DFT results

Within r2SCAN+rVV10, the monoclinic As2Te3(100)/monoclinic HfSe3(001) interface is found to have a work of interfacial separation of 0.22 J/m², a minimum interfacial distance of 3.62 Å and an interface dipole of 0.01 eV.
Within r2SCAN+rVV10, the Cu(111)–wurtzite-structured GaN(10−10) interface (remark: this method failed its lab check) is found to have a work of separation (WoS) of 1.95 J/m², a work of adhesion (capped at twice the metal surface energy) of 1.95 J/m² and a contact angle (CA) of 87 °.
the rhombohedral Bi2Te3(0001)/TiO2(100) [P42/mnm] interface was studied in r2SCAN+rVV10, where its work of interfacial separation equals 0.20 J/m², its minimum interfacial distance equals 3.16 Å and its interface dipole equals -0.28 eV.
Within r2SCAN+rVV10, the tetragonal CdSnP2(101)/trigonal Te(10-10) interface is found to have a work of interfacial separation of 0.58 J/m², a minimum interfacial distance of 2.50 Å and an interface dipole of -0.32 eV.
Within r2SCAN+rVV10, the cubic LuMg(110)/tetragonal Si3Ge(112) [diamond structure (110)] interface (remark: this method failed a lab check: work of separation) is found to have a work of interfacial separation of 2.97 J/m².
the trigonal BaMg2Sb2(0001)/tetragonal CdAs2(100) interface was studied in r2SCAN+rVV10, where its work of interfacial separation equals 0.90 J/m², its minimum interfacial distance equals 2.59 Å and its interface dipole equals -0.49 eV.
the tetragonal HfSiS(001)/monoclinic GdTaO4(11-1) interface was studied in r2SCAN+rVV10 (remark: this method failed a lab check: work of separation), where its work of interfacial separation equals 0.67 J/m².
Within r2SCAN+rVV10, the CuAu(101)–CuAl2-structured Ni2B(112) interface is found to have a work of separation (WoS) of 3.12 J/m², a work of adhesion (capped at twice the metal surface energy) of 2.81 J/m², a contact angle (CA) of 0 ° and an interlayer distance at the interface of 1.60 Å.
I41md TaAs(103) on P-3m1 Nd2O3(0001) was studied in r2SCAN+rVV10 (remark: this method failed a lab check: work of separation), where its work of interfacial separation equals 1.53 J/m².
the orthorhombic V2MoO8(010)/orthorhombic Ca3Ti2O7(100) interface was studied in r2SCAN+rVV10, where its work of interfacial separation equals 2.16 J/m², its minimum interfacial distance equals 1.93 Å and its interface dipole equals 4.47 eV.
the Sc(0001)–fluorite-structured CoSi2(111) interface was studied in r2SCAN+rVV10 (remark: this method failed its lab check), where its work of separation (WoS) equals 4.01 J/m², its work of adhesion (capped at twice the metal surface energy) equals 3.00 J/m² and its contact angle (CA) equals 0 °.
Within r2SCAN+rVV10, the cubic CdSe(110)/tetragonal GeO2(110) interface is found to have a work of interfacial separation of 0.92 J/m², a minimum interfacial distance of 2.24 Å and an interface dipole of -1.04 eV.
the cubic ScAs(100)/cubic NiO(100) interface was studied in r2SCAN+rVV10 (remark: this method failed a lab check: work of separation), where its work of interfacial separation equals 1.00 J/m².
the Y(0001)–lithium niobate-structured LiNbO3(11−20) interface was studied in r2SCAN+rVV10 (remark: the interface didn't stay intact; this method failed its lab check), where its work of separation (WoS) equals 2.45 J/m², its work of adhesion (capped at twice the metal surface energy) equals 2.42 J/m² and its contact angle (CA) equals 0 °.
the cubic YMg(111)/rhombohedral MgB9N(0001) interface was studied in r2SCAN+rVV10 (remark: this method failed a lab check: work of separation), where its work of interfacial separation equals 3.27 J/m².
Within r2SCAN+rVV10, the Ta(110)–Al-terminated 211 MAX-structured Ti2AlC(0001) interface is found to have a work of separation (WoS) of 4.16 J/m², a work of adhesion (capped at twice the metal surface energy) of 4.16 J/m², a contact angle (CA) of 63 ° and an interlayer distance at the interface of 2.27 Å.
Within r2SCAN+rVV10, the hexagonal Pt2B(0001)/tetragonal Cu2CdSnTe4(101) interface (remark: this method failed a lab check: work of separation) is found to have a work of interfacial separation of 1.86 J/m².
F-43m ZnTe(110) on I-42d CuAlTe2(110), fit 2 was studied in r2SCAN+rVV10, where its work of separation (WoS) equals 0.14 J/m², its minimum distance across the interface equals 2.30 Å and its interface dipole equals -0.06 eV.
Re(0001) on Si-ended RuSi(111) (caesium chloride structure) was studied in r2SCAN+rVV10, where its work of separation (WoS) equals 3.95 J/m², its work of adhesion (capped at twice the metal surface energy) equals 3.95 J/m², its contact angle (CA) equals 77 ° and its interlayer distance at the interface equals 1.90 Å.
the orthorhombic Cr3C2(001)/cubic YB6(110) interface was studied in r2SCAN+rVV10, where its work of interfacial separation equals 3.94 J/m², its minimum interfacial distance equals 1.57 Å and its contact potential difference (CPD) equals -0.77 eV.
CuZn(110) on Mo2C(111) (ζ-Fe2N structure) was studied in r2SCAN+rVV10, where its work of separation (WoS) equals 2.86 J/m², its work of adhesion (capped at twice the metal surface energy) equals 2.86 J/m², its contact angle (CA) equals 39 ° and its interlayer distance at the interface equals 1.50 Å.
Within r2SCAN+rVV10, I4/mmm Bi2O2Se(112) on P63/mmc WSe2(0001) is found to have a work of interfacial separation of 0.37 J/m², a minimum interfacial distance of 3.36 Å and an interface dipole of 0.02 eV.
Within r2SCAN+rVV10, the tetragonal Pt2Si(112)/cubic ZrN(100) interface is found to have a work of interfacial separation of 2.37 J/m², a minimum interfacial distance of 2.78 Å and a contact potential difference (CPD) of 3.21 eV.
Within r2SCAN+rVV10, the Pd(111)–rutile-structured ZnF2(110) interface (remark: this method failed a lab check: a work of adhesion's change between two substrates) is found to have a work of separation (WoS) of 0.73 J/m², a work of adhesion (capped at twice the metal surface energy) of 0.73 J/m² and a contact angle (CA) of 128 °.
Within r2SCAN+rVV10, the tetragonal Pd4S(001)/tetragonal ZrO2(001) interface (remark: this method failed a lab check: work of separation) is found to have a work of interfacial separation of 1.30 J/m².
Within r2SCAN+rVV10, the Tl(0001)–TiSi2(010) (C54 type) interface is found to have a work of separation (WoS) of 1.15 J/m², a work of adhesion (capped at twice the metal surface energy) of 0.94 J/m², a contact angle (CA) of 0 ° and an interlayer distance at the interface of 2.02 Å.
the tetragonal In(101)/hexagonal AgCoO2(0001) interface was studied in r2SCAN+rVV10 (remark: this method failed a lab check: work of separation), where its work of interfacial separation equals 2.28 J/m².
Within r2SCAN+rVV10, the Tl(0001)–wolframite-structured MgWO4(010) interface (remark: this method failed a lab check: a work of adhesion's change between two substrates) is found to have a work of separation (WoS) of 0.40 J/m², a work of adhesion (capped at twice the metal surface energy) of 0.40 J/m² and a contact angle (CA) of 98 °.
the Os(0001)–Ca-terminated orthorhombic perovskite-structured CaTiO3(010) interface was studied in r2SCAN+rVV10 (remark: this method failed a lab check: a work of adhesion's change between two substrates), where its work of separation (WoS) equals 1.07 J/m², its work of adhesion (capped at twice the metal surface energy) equals 1.07 J/m² and its contact angle (CA) equals 135 °.
the cubic TiW(100) [bcc (100)]/trigonal PtSe2(0001) interface was studied in r2SCAN+rVV10, where its work of interfacial separation equals 2.69 J/m², its minimum interfacial distance equals 2.44 Å and its contact potential difference (CPD) equals -1.11 eV.
Within r2SCAN+rVV10, the Re(0001)–Si3N4(0001) (β-silicon nitride type) interface (remark: this method failed its lab check) is found to have a work of separation (WoS) of 3.30 J/m², a work of adhesion (capped at twice the metal surface energy) of 3.30 J/m² and a contact angle (CA) of 88 °.
P63/mcm Hf5Al3N(0001) on Fm-3m GeTe(111) was studied in r2SCAN+rVV10 (remark: this method failed a lab check: work of separation), where its work of interfacial separation equals 2.75 J/m².